First-principles data

initially bare Si(100), with buckled dimers (p(2×2)), after adding 10.2 Cl per nm², one impact of a neutral 25 eV Ar atom, incident along the normal, aimed at a point 0.1 Å from the highest Si atom, on a line that passes 1.85 Å from Cl 1.0 Å above the top and 0.10 Å from Si at the top, slab at 0 K, depths below the host's highest atom, negative above it | r2SCAN molecular dynamics (remark: one trajectory, not a mean) | change in potential energy ΔU at t = 53 fs 9.92 eV | change in potential energy ΔU at t = 77.9 fs 16.11 eV | change in potential energy ΔU at t = 101.9 fs 14.20 eV | change in potential energy ΔU at t = 125.9 fs 14.71 eV | change in potential energy ΔU at t = 167.9 fs 15.49 eV | change in potential energy ΔU at t = 545.7 fs 8.00 eV
amorphous InGaZnO4 (a-InGaZnO4), In atom (neighbours O at 2.01, 2.03, 2.12 and 2.12 Å; nearest metal In at 3.02 Å; 2.21 Å from the defect) at an O vacancy (charge +1; the missing O was bonded to 2 In and 1 Ga; nearest metals In at 2.1 Å, In at 2.2 Å, Ga at 3.0 Å, In at 3.2 Å and Ga at 3.5 Å) | HSE06 on r2SCAN geometries (remark: not checked against measurements; a learned potential made the glass; it may ionize in a larger cell; this method's Ga and In couplings were 30 to 70% too small in two measured radicals; the isotropic part lacks core polarization; this form is never the stable one in HSE06) | a_iso(¹¹⁵In) 466 MHz | principal value of A(¹¹⁵In) with the smallest magnitude 445 MHz | intermediate-magnitude principal value of the ¹¹⁵In hyperfine tensor 448 MHz | strongest principal hyperfine coupling to the indium-115 nucleus 506 MHz
OH-terminated α-cristobalite SiO2(101) with 4.9 single Si-OH groups per nm², band of the O-H stretch of OH bonded to Si (3 modes per cell) at the reacting site before the step O-H* + HfBr4 → O-HfBr3* + HBr, lateral cell size 1.6 nm² | PBEsol (remark: such values missed their lab check in r2SCAN+rVV10) | intensity-weighted harmonic frequency ΣI_iω_i/ΣI_i 3588 cm⁻¹
Cr(CO)6 precursor or reactant on a fluorinated monoclinic HfO2(-111) surface with 18.3 fluorine atoms per nm², 0.76 intact molecules per nm² | r2SCAN+rVV10 (remark: the surface is metastable, as it has a lower form; a bond of the surface opens) | shortest bond from adsorbate O to surface Hf 2.45 Å | maximum adsorption-induced Cr–C bond length change -0.056 Å | maximum adsorption-induced C–O bond length change 0.021 Å
H-transfer step from adsorbed NHN to the Ru(10-11) surface, NHN* → N2* + H* | harmonic transition-state theory on rev-vdW-DF2 (remark: this method missed its lab check on barriers) | log10 k_f(200 °C) in s⁻¹ 6.0 | log10 k_f(300 °C) in s⁻¹ 7.3 | log10 k_f(400 °C) in s⁻¹ 8.2 | log10 of the reverse reaction rate per site in s⁻¹ at unit coverages and 300 °C 3.2
bare MgO(100), reaction Mg* + 2 HCl(g) + 2 CO(g) → Mg vacancy holding 2 H + MgCl2(CO)2(g) at a top Mg atom (originally bonded to 5 O), 1.41 nm² cell | RPBE//r2SCAN+rVV10 (remark: not checked against measurements) | overall reaction energy per removed atom 0.22 eV
hydroxylated alpha-Al2O3 (0001) carrying 15.3 × 10¹⁴ bridging OH/cm², band of the skeletal bend at C bonded to three C and Hf (mixed with the skeletal bend at CH bonded to two C and Hf; one mode per cell) at the reacting site after the step O-H* + Hf(MeCp)2Me(OMe) → O-Hf(MeCp)2(OMe)* + CH4, lateral cell size 1.4 nm² | r2SCAN+rVV10 (remark: not checked against measurements; the product may have lower forms) | IR intensity per cell from the dynamic dipole normal to the surface 0.7 km/mol
4H-SiC, Fe-on-Si substitution, 4H polytype, charge -1, spin 5/2, on the hexagonal site of Si, about C3v symmetry, nucleus: C with 4 Si at 1.88 to 1.89 Å, 4.76 Å from the atom with the most spin, mean of 3 alike | PBEsol on HSE06 geometries | ¹³C isotropic hyperfine parameter a_iso 2.46 MHz | ¹³C anisotropic hyperfine parameter b (A∥ = a + 2b) 0.51 MHz | N↑ − N↓ in the atom's Voronoi cell 0.019 electrons